First-principles data

[DFT (r2SCAN)] wurtzstannite Cu₂ZnSiSe₄, at a pressure of 1.5 GPa: median energy of the optical transitions = 5.178 eV
[rev-vdW-DF2] Hf1 S2 Se4 Zr2 (P3m1), ε_biax = +1.5% in the (0001) plane: median energy of the optical transitions = 2.674 eV, energy relative to the unstrained cell = 4.494 meV/atom, mean in-plane stress, positive in tension = 2.013 GPa
[HSE06+BSE] Al1 Cl1 S1 (R3m), +0.8% uniaxial strain parallel to [112̄0]: median energy of the optical transitions = 7.715 eV
[DFT (r2SCAN)] Cl5 In1 Mg1 (Immm): median energy of the optical transitions = 9.422 eV
[DFT (r2SCAN)] Ag2CaSiS4 (Pmn21): median energy of the optical transitions = 6.326 eV
[DFT (PBEsol)] La3Cu3Sb4 (I-43d): median energy of the optical transitions = 2.087 eV
[rSCAN] Zn6STe5 (P3m1): median energy of the optical transitions = 4.943 eV
[DFT (r2SCAN)] Ag1 Ba1 O4 P1 (P4̄2c): median energy of the optical transitions = 10.83 eV
[G0W0+BSE] Na2 Se5 (C2/m), +1.5% shear deformation between [001] and [010]: median energy of the optical transitions = 3.405 eV
[DFT (r2SCAN)] Au2 K2 Se4 Ti1 (C222): median energy of the optical transitions = 4.227 eV
[DFT (PBEsol)] Ge1 Ni3 Si2 Ti3 (Imm2), lattice fixed to that of Ti₃Pt₃GeSi₂: median energy of the optical transitions = 2.160 eV
[r2SCAN+D3(BJ)] Hf2 Pt1 S6 (R3̄), at a pressure of 2 GPa: median energy of the optical transitions = 3.772 eV